{"compound": "C3 Ta2 Zr1", "space_group": "C2/m, monoclinic", "system": "dilute limit of Cu doping", "method": "DFT-PBEsol", "copper heat of solution [eV]": 2.67, "copper solution energy E_sol at saturation [eV]": 2.67, "volume change per Cu solute atom [Å³]": 8.5, "excess of the dissolution enthalpy at saturation over its element-referenced value [eV]": 0.00}
{"compound": "B6 Ti5", "space_group": "Cmmm, orthorhombic", "system": "dilute limit of Cu doping", "method": "DFT-r2SCAN", "copper heat of solution [eV]": 1.85, "copper solution energy E_sol at saturation [eV]": 1.95, "volume change per Cu solute atom [Å³]": 8.8, "excess of the dissolution enthalpy at saturation over its element-referenced value [eV]": 0.10}
{"compound": "C3 N1 Ta2 W2", "space_group": "Cmm2, orthorhombic", "system": "dilute limit of Cu doping", "method": "DFT-r2SCAN", "copper heat of solution [eV]": 2.46, "copper solution energy E_sol at saturation [eV]": 2.46, "volume change per Cu solute atom [Å³]": -2.1, "excess of the dissolution enthalpy at saturation over its element-referenced value [eV]": 0.00}
{"compound": "C1 N1 Ti2", "space_group": "Fd-3m, cubic", "system": "dilute limit of Cu doping", "method": "DFT-r2SCAN", "copper heat of solution [eV]": 3.02, "copper solution energy E_sol at saturation [eV]": 3.02, "volume change per Cu solute atom [Å³]": 9.8, "excess of the dissolution enthalpy at saturation over its element-referenced value [eV]": 0.00}
{"compound": "β-Nb2N", "system": "dilute limit of Cu doping", "method": "DFT-r2SCAN", "copper heat of solution [eV]": 2.16, "copper solution energy E_sol at saturation [eV]": 2.16, "volume change per Cu solute atom [Å³]": -2.2, "excess of the dissolution enthalpy at saturation over its element-referenced value [eV]": 0.00}
{"compound": "C1 N4 Ti1 Zr4", "space_group": "I4/m, tetragonal", "system": "dilute limit of Cu doping", "method": "DFT-r2SCAN", "copper heat of solution [eV]": 1.89, "copper solution energy E_sol at saturation [eV]": 1.89, "volume change per Cu solute atom [Å³]": -1.6, "excess of the dissolution enthalpy at saturation over its element-referenced value [eV]": 0.00}
{"compound": "HfTi3C4", "space_group": "R-3m", "system": "dilute Cu solute", "method": "DFT-r2SCAN", "copper heat of solution [eV]": 2.07, "copper solution energy E_sol at saturation [eV]": 2.07, "volume change per Cu solute atom [Å³]": 9.9, "excess of the dissolution enthalpy at saturation over its element-referenced value [eV]": 0.00}
{"compound": "Hf2Zr2WC5", "space_group": "C2/m", "system": "dilute Cu solute", "method": "DFT-r2SCAN", "copper heat of solution [eV]": 2.04, "copper solution energy E_sol at saturation [eV]": 2.04, "volume change per Cu solute atom [Å³]": 8.8, "excess of the dissolution enthalpy at saturation over its element-referenced value [eV]": 0.00}
{"compound": "N4 Sc1 Ti5", "space_group": "C2/m, monoclinic", "system": "dilute limit of Cu doping", "method": "DFT-r2SCAN", "copper heat of solution [eV]": 2.20, "copper solution energy E_sol at saturation [eV]": 2.27, "volume change per Cu solute atom [Å³]": -1.0, "excess of the dissolution enthalpy at saturation over its element-referenced value [eV]": 0.07}
{"compound": "Hf4Zr2N5", "space_group": "C2/m", "system": "dilute Cu solute", "method": "DFT-r2SCAN", "copper heat of solution [eV]": 1.61, "copper solution energy E_sol at saturation [eV]": 2.06, "volume change per Cu solute atom [Å³]": 12.1, "excess of the dissolution enthalpy at saturation over its element-referenced value [eV]": 0.45}
{"compound": "C3 Ti2 V1", "space_group": "P-3m1, trigonal", "system": "dilute limit of Cu doping", "method": "DFT-r2SCAN", "copper heat of solution [eV]": 2.65, "copper solution energy E_sol at saturation [eV]": 2.65, "volume change per Cu solute atom [Å³]": 9.4, "excess of the dissolution enthalpy at saturation over its element-referenced value [eV]": 0.00}
{"compound": "C6 Zr7", "space_group": "R-3, rhombohedral", "system": "dilute limit of Cu doping", "method": "DFT-PBEsol", "copper heat of solution [eV]": 2.06, "copper solution energy E_sol at saturation [eV]": 2.22, "volume change per Cu solute atom [Å³]": 9.2, "excess of the dissolution enthalpy at saturation over its element-referenced value [eV]": 0.16}
{"compound": "C3 Nb1 Ta2", "space_group": "Immm, orthorhombic", "system": "dilute limit of Cu doping", "method": "DFT-r2SCAN", "copper heat of solution [eV]": 2.49, "copper solution energy E_sol at saturation [eV]": 2.49, "volume change per Cu solute atom [Å³]": -0.8, "excess of the dissolution enthalpy at saturation over its element-referenced value [eV]": 0.00}
{"compound": "C7 Ta8 Zr3", "space_group": "C2/m, monoclinic", "system": "dilute limit of Cu doping", "method": "DFT-r2SCAN", "copper heat of solution [eV]": 2.01, "copper solution energy E_sol at saturation [eV]": 2.04, "volume change per Cu solute atom [Å³]": -1.0, "excess of the dissolution enthalpy at saturation over its element-referenced value [eV]": 0.04}
{"compound": "Ti3VC4", "space_group": "R-3m", "system": "dilute Cu solute", "method": "DFT-r2SCAN", "copper heat of solution [eV]": 2.46, "copper solution energy E_sol at saturation [eV]": 2.46, "volume change per Cu solute atom [Å³]": 9.7, "excess of the dissolution enthalpy at saturation over its element-referenced value [eV]": 0.00}
{"compound": "WC-type NbN", "space_group": "P-6m2, hexagonal", "system": "dilute limit of Cu doping", "method": "DFT-PBEsol", "copper heat of solution [eV]": 2.38, "copper solution energy E_sol at saturation [eV]": 2.38, "volume change per Cu solute atom [Å³]": -2.1, "excess of the dissolution enthalpy at saturation over its element-referenced value [eV]": 0.00}
{"compound": "CaB2C2", "space_group": "P4/mbm", "system": "dilute Cu solute", "method": "DFT-r2SCAN", "copper heat of solution [eV]": 2.39, "copper solution energy E_sol at saturation [eV]": 2.52, "volume change per Cu solute atom [Å³]": 2.6, "excess of the dissolution enthalpy at saturation over its element-referenced value [eV]": 0.13}
{"compound": "Co14Ni", "space_group": "P42/mnm", "system": "dilute Cu solute", "method": "DFT-r2SCAN", "copper heat of solution [eV]": 0.41, "copper solution energy E_sol at saturation [eV]": 0.41, "volume change per Cu solute atom [Å³]": 1.0, "excess of the dissolution enthalpy at saturation over its element-referenced value [eV]": 0.00}
{"compound": "rock-salt ZrC", "space_group": "Fm-3m, cubic", "system": "dilute limit of Cu doping", "method": "DFT (LDA)", "copper heat of solution [eV]": 1.74, "copper solution energy E_sol at saturation [eV]": 1.80, "volume change per Cu solute atom [Å³]": 9.3, "excess of the dissolution enthalpy at saturation over its element-referenced value [eV]": 0.06}
{"compound": "C3 Hf2 N2 Ti1 Zr2", "space_group": "C2/m, monoclinic", "system": "dilute limit of Cu doping", "method": "DFT-r2SCAN", "copper heat of solution [eV]": 2.48, "copper solution energy E_sol at saturation [eV]": 2.48, "volume change per Cu solute atom [Å³]": 8.3, "excess of the dissolution enthalpy at saturation over its element-referenced value [eV]": 0.00}
{"compound": "C4 Hf2 N1 Nb1 Zr2", "space_group": "R-3m, rhombohedral", "system": "dilute limit of Cu doping", "method": "DFT-r2SCAN", "copper heat of solution [eV]": 2.64, "copper solution energy E_sol at saturation [eV]": 2.64, "volume change per Cu solute atom [Å³]": -0.5, "excess of the dissolution enthalpy at saturation over its element-referenced value [eV]": 0.00}
{"compound": "N2 Sc1 Ta2", "space_group": "R-3m, rhombohedral", "system": "dilute limit of Cu doping", "method": "DFT-r2SCAN", "copper heat of solution [eV]": 2.56, "copper solution energy E_sol at saturation [eV]": 2.69, "volume change per Cu solute atom [Å³]": -1.3, "excess of the dissolution enthalpy at saturation over its element-referenced value [eV]": 0.13}
{"compound": "Os1 Re7", "space_group": "Fm-3m, cubic", "system": "dilute limit of Cu doping", "method": "DFT-r2SCAN", "copper heat of solution [eV]": 0.36, "copper solution energy E_sol at saturation [eV]": 0.36, "volume change per Cu solute atom [Å³]": -1.7, "excess of the dissolution enthalpy at saturation over its element-referenced value [eV]": 0.00}
{"compound": "C3 W1 Zr2", "space_group": "C2/m, monoclinic", "system": "dilute limit of Cu doping", "method": "DFT-r2SCAN", "copper heat of solution [eV]": 2.23, "copper solution energy E_sol at saturation [eV]": 2.23, "volume change per Cu solute atom [Å³]": 9.3, "excess of the dissolution enthalpy at saturation over its element-referenced value [eV]": 0.00}
{"compound": "B2 C3 Ti5", "space_group": "Cmmm, orthorhombic", "system": "dilute limit of Cu doping", "method": "DFT-r2SCAN", "copper heat of solution [eV]": 1.61, "copper solution energy E_sol at saturation [eV]": 1.69, "volume change per Cu solute atom [Å³]": 7.3, "excess of the dissolution enthalpy at saturation over its element-referenced value [eV]": 0.08}
{"compound": "C1 Co1 Th1", "space_group": "P4_2/mmc, tetragonal", "system": "dilute limit of Cu doping", "method": "DFT-r2SCAN", "copper heat of solution [eV]": 0.40, "copper solution energy E_sol at saturation [eV]": 0.47, "volume change per Cu solute atom [Å³]": 2.2, "excess of the dissolution enthalpy at saturation over its element-referenced value [eV]": 0.07}
{"compound": "B8 Co1 Fe1", "space_group": "Pmn2_1, orthorhombic", "system": "dilute limit of Cu doping", "method": "DFT-r2SCAN", "copper heat of solution [eV]": 1.54, "copper solution energy E_sol at saturation [eV]": 1.54, "volume change per Cu solute atom [Å³]": 6.2, "excess of the dissolution enthalpy at saturation over its element-referenced value [eV]": 0.00}
{"compound": "C4 Mo1 Ta1 Ti2", "space_group": "I-4m2, tetragonal", "system": "dilute limit of Cu doping", "method": "DFT-r2SCAN", "copper heat of solution [eV]": 2.07, "copper solution energy E_sol at saturation [eV]": 2.07, "volume change per Cu solute atom [Å³]": 9.0, "excess of the dissolution enthalpy at saturation over its element-referenced value [eV]": 0.00}
{"compound": "Li1 Na14", "space_group": "P4_2/mnm, tetragonal", "system": "dilute limit of Cu doping", "method": "DFT-r2SCAN", "copper heat of solution [eV]": 1.09, "copper solution energy E_sol at saturation [eV]": 1.15, "volume change per Cu solute atom [Å³]": -38.9, "excess of the dissolution enthalpy at saturation over its element-referenced value [eV]": 0.07}
{"compound": "V1 W4", "space_group": "I4/m, tetragonal", "system": "dilute limit of Cu doping", "method": "DFT-r2SCAN", "copper heat of solution [eV]": 1.86, "copper solution energy E_sol at saturation [eV]": 1.86, "volume change per Cu solute atom [Å³]": -3.0, "excess of the dissolution enthalpy at saturation over its element-referenced value [eV]": 0.00}
{"compound": "Hf5Re12Os12", "space_group": "I-43m", "system": "dilute Cu solute", "method": "DFT-r2SCAN", "copper heat of solution [eV]": 0.60, "copper solution energy E_sol at saturation [eV]": 0.60, "volume change per Cu solute atom [Å³]": -5.1, "excess of the dissolution enthalpy at saturation over its element-referenced value [eV]": 0.00}
{"compound": "N4 Ta1 Ti4", "space_group": "I4/m, tetragonal", "system": "dilute limit of Cu doping", "method": "DFT-r2SCAN", "copper heat of solution [eV]": 2.13, "copper solution energy E_sol at saturation [eV]": 2.21, "volume change per Cu solute atom [Å³]": -1.6, "excess of the dissolution enthalpy at saturation over its element-referenced value [eV]": 0.08}